Computed values

Lu-Pb compound Lu5Pb3 (P63/mcm), r2SCAN structure by r²SCAN + SOC -> ρ₀λ product along a (constant mean free path approximation) 57.2 ×10⁻¹⁶ Ω m², ρ₀λ product along c (constant mean free path approximation) 31.3 ×10⁻¹⁶ Ω m², ρλ (constant λ, from direction-averaged σ) 44.8 ×10⁻¹⁶ Ω m²
the reaction SiCl3OC(CH3)(CHC(CH3)(O))* → acac* + SiCl3* on Co/Si-terminated CoSi(100), acac: acetylacetonate by harmonic transition-state theory on optB88-vdW//rev-vdW-DF2 (remark: the same calculation in rev-vdW-DF2 missed its lab check on barriers; a lower, chelated state may have been missed; only an estimate, as no saddle converged) -> log10 of the forward rate constant in s⁻¹ at 200 °C 5.3, log10 of the forward rate constant in s⁻¹ at 300 °C 6.7, log10 of the forward rate constant in s⁻¹ at 400 °C 7.7
amorphous form of InGaZnO4, O atom (bonded to 2 In and 1 Ga; 3.70 Å from the defect) at interstitial H (charge -1; as H on metal; nearest metals Ga at 1.8 Å, In at 2.0 Å, Ga at 2.9 Å, In at 2.9 Å and In at 3.0 Å) by LAK on r²SCAN geometries (remark: such values missed their lab check; a learned potential made the glass; usually not the lowest form at this charge) -> ¹⁷O quadrupole coupling constant (C_Q) 3.07 MHz
one zinc atom on a free-standing graphene sheet with a double-vacancy defect by rev-vdW-DF2 on r²SCAN+rVV10 geometries (remark: not checked against measurements) -> permeation barrier across the sheet, referenced to the lowest-energy site 2.76 eV
C⁻ formation via the gas-phase ion-pair process CN + e → C⁻ + N⁺ + e, parent molecule: cyano radical by PBE0-D3(BJ)//ωB97X-D3(BJ) (remark: not checked against measurements) -> 0 K thermochemical limit for the reaction 20.89 eV
rutile TiO2 with 1 Ge for Ti in 8 formula units, (101) film clamped to the lattice of MoO2, space group P1, the ideal rutile cell's axes, single domain at 0 K and fixed strain by r²SCAN+rVV10 with PBEsol's Born charges and ε∞ (remark: this method missed its lab check; the cell is polar, so this may be a frozen ferroelectric's response; undoped rutile TiO2 comes out much too soft) -> smallest principal static dielectric constant εs,min 59.3, intermediate principal static relative permittivity 99.0, max. principal static k-value 145
Pd adatom on freestanding h-BN (monolayer) with a Stone-Wales bond-rotation defect, where it lands from below by r²SCAN+rVV10 (remark: the atom heals the defect) -> net Bader charge of Pd -0.36 e, Hirshfeld spin moment of Pd 0.00 Bohr magnetons, total spin magnetic moment 0 Bohr magnetons, shortest Pd-B distance 2.01 Å
a free-standing (101) film of 6 cation layers cut from tetragonal (P42/nmc) HfO2, indexed on a 3.6 × 3.6 × 5.2 Å cell, bare, doped with 2 Y for Hf and 1 O vacancy per 45 Å² cell, dopants in the second cation layer by PBEsol on r²SCAN+rVV10 geometries (remark: not checked against measurements; the doped film is only metastable) -> ΔE_sol (host + bixbyite Y2O3 → doped host + monoclinic HfO2) -0.671 eV per Y, Δ(E_vac,near − E_vac,far) on doping (faces near to and far from the dopants) -1.05 eV
a-Si3N4 surface bearing 4.3 NH2 groups and 4.3 NH groups per nm², RuO4 adsorbed on a full inhibitor layer of trichloro(propyl)silane (bound by Si(nPr)Cl3 + H* → SiC3H7Cl2* + HCl; 2.6 per nm²), 1.16 nm² cell by transition-state theory on rev-vdW-DF2//r²SCAN+rVV10 (remark: not checked against measurements; one patch of a glass that a learned potential made; the slab has a lower form; with estimated vibrations) -> common logarithm of k_des in s⁻¹ for the molecularly adsorbed species leaving intact at 150 °C 12.5
gaseous B(NH2), name: amidoboron by ωB97M-V//ωB97X-D3(BJ) -> multiplicity of the most stable spin state 1
wurtzite-type Al0.75Sc0.25N containing Hf at 6.25% of cation sites and charge-balancing cation vacancies at 2.08% of cation sites, (0001) film at +2% biaxial strain, one quasi-random Al32Sc12Hf3N48 cell by PBEsol (remark: the same calculation in r2SCAN+rVV10 missed its lab check; functionals disagree widely) -> electromechanical coupling coefficient k_t² 44.1 %
gas-phase reaction CH3CH(CH3)NH2 → CH3CHNH2 + CH3 by ωB97M-V//PBE0-D3(BJ) -> ΔrH(298 K) 344.8 kJ/mol
isolated Ti⁰–Bi⁰ atom pair, lowest electronic state found by scalar-relativistic r²SCAN -> HOMO level at 1.3 Å separation -4.37 eV, HOMO level at 1.4 Å separation -3.92 eV, HOMO level at 1.5 Å separation -3.36 eV, HOMO level at 1.6 Å separation -3.93 eV, HOMO level at 1.8 Å separation -4.10 eV, HOMO level at 2 Å separation -4.10 eV
bare anatase TiO2(101), ordered monolayer of the amine C10H6F17N (R-NH2 → RNH2*, R = 1H,1H,2H,2H-perfluorodecyl), 3.45 molecules per nm², 2 per cell by rev-vdW-DF2 (remark: not checked against measurements) -> SAM formation energy per molecule vs the unfunctionalized surface and gas-phase precursor (negative if exothermic) -1.85 eV, ΔE_rxn per unit area (vs uncoated surface + gas, negative if exothermic) -6.4 eV/nm²
amorphous Ga-Zn oxide (Ga:Zn = 1:1), Zn atom (neighbours O at 1.91, 1.94 and 1.97 Å; nearest metal Ga at 2.91 Å; 1.96 Å from the defect) at an O vacancy (charge +1; the missing O was bonded to 2 Ga and 1 Zn; nearest metals Ga at 1.8 Å, Zn at 2.0 Å, Ga at 2.7 Å, Ga at 3.5 Å and Ga at 3.6 Å) by HSE06 on r²SCAN geometries (remark: not checked against measurements; a learned potential made the glass; the isotropic part lacks core polarization; this form is never the stable one in HSE06) -> contact hyperfine coupling to the Zn-67 nucleus 54.5 MHz, ⁶⁷Zn HFC tensor principal value of least magnitude 49.4 MHz, ⁶⁷Zn hyperfine tensor eigenvalue of second-largest magnitude 50.5 MHz, zinc-67 principal hyperfine parameter A of largest magnitude 63.7 MHz
Al(Me-amd)(C2H5) adsorption on the Al/Co-terminated (110) surface of CoAl, Me-amd: N,N'-dimethylacetamidinate by optB88-vdW//rev-vdW-DF2 (remark: the same calculation in rev-vdW-DF2 missed its lab check) -> ΔE_form (ref. Al(s), CH4(g), NH3(g), H2(g)) 2.52 eV
vacancy-compensated Ba-doped Pca2₁ HfO2, Ba on 3.12% of cation sites and vacancies on 1.56% of O sites, (111) film at +3% biaxial strain, one quasi-random Hf31BaO63 cell, uniform polarization reversal with the polar and spacer layers swapping roles by r²SCAN (remark: not checked against measurements) -> switching barrier Eb 29.6 meV per formula unit, energy of the switched state referenced to the as-built state, dopants staying on the same sites 12.7 meV per formula unit, c-axis spontaneous polarization, half the polarization change on switching 36.2 μC/cm²
MgNiGe (magnesium nickel germanide) (Pnma), r2SCAN structure, axes b < a < c by HSE06 + Boltzmann transport with a constant mean free path (remark: not checked against measurements) -> orbital contribution to the transverse MR ratio (3-axis avg., B·λ = 100 T·nm) 1.8 %, orbital contribution to the transverse MR ratio (3-axis avg., B·λ = 1000 T·nm) 39 %, orbital magnetoresistance with field parallel to current (average of three axes, B times mean free path = 100 T nm) 1.0 %, orbital magnetoresistance with field parallel to current (average of three axes, B times mean free path = 1000 T nm) 17 %
a-InZnO (In:Zn = 1:1), In atom (neighbours O at 2.05, 2.08, 2.14, 2.19 and 2.29 Å; nearest metal Zn at 2.97 Å; 2.9 Å from the defect) at interstitial H (charge 0; as H on metal; nearest metals Zn at 1.8 Å, Zn at 1.8 Å, In at 2.9 Å, In at 3.0 Å and Zn at 3.2 Å) by r²SCAN (remark: a learned potential made the glass; the structure isn't a minimum in HSE06; this form is never the stable one in HSE06) -> Ns↑ − Ns↓ in the atom's PAW sphere -0.002 electrons, on-site p spin magnetisation within the PAW radius -0.003 electrons, l = 2 spin population in the atom's PAW augmentation sphere 0.000 electrons
elemental rhodium (Fm-3m), one fluorine atom captured by a single vacancy, F next to 9 Rh, including the vacancy's formation, F taken from F2 gas by PBEsol on rescaled r²SCAN geometries (remark: not checked against measurements) -> solution energy without ZPE correction 1.56 eV, impurity solution energy after r2SCAN zero-point correction 1.55 eV
SrRh6As4 (strontium rhodium arsenide) (P-6m2), r2SCAN structure by LAK -> G/A (ballistic) across (0001) 0.410 ×10¹⁵ S/m², G/A (ballistic) across (10-10) 0.385 ×10¹⁵ S/m², G/A (ballistic) across (11-20) 0.394 ×10¹⁵ S/m², G/A (ballistic) across (10-11) 0.398 ×10¹⁵ S/m²
the reaction CHCHO* + O* → CHCO* + OH* on Mo(111) by RPBE//rev-vdW-DF2 -> activation energy Ea (reference: reactants adsorbed separately) 1.55 eV
polar orthorhombic (Pca21) Hf0.5Zr0.5O2 with Y on 12.5% of the cation sites and Ta on 12.5% of the cation sites, stress-free, one quasi-random Hf12Zr12Y4Ta4O64 cell by r²SCAN+rVV10 -> εr^S (static, mean) 24.1, εa at fixed strain (static, long axis) 21.0, b-axis static k value at fixed strain 26.2, static dielectric constant parallel to the polarization axis c at constant strain 25.1
Al2O3 on Al0.25Ga0.75N(0001), Al atom (bonded to 2 O at 1.79 to 1.94 Å and 2 N at 1.87 to 1.89 Å; 2.0 Å from the defect's centre; 0.8 Å into the Al0.25Ga0.75N from the interface at the Ga face (0001) of Al0.25Ga0.75N) at an N vacancy (charge +3; 1.5 Å into the Al0.25Ga0.75N from the interface at the Ga face (0001) of Al0.25Ga0.75N) in a stack by HSE06 ΔSCF (remark: atoms' shifts narrowly missed their lab check; one small model of the interface; the glass has partly ordered; includes a wider rearrangement of the stack; atoms move off their sites; the frozen core made Al's shifts 12% off in test molecules; not converged with the cell's size) -> EB(Al 2p, with defect) − EB(Al 2p, same atom without defect) 1.48 eV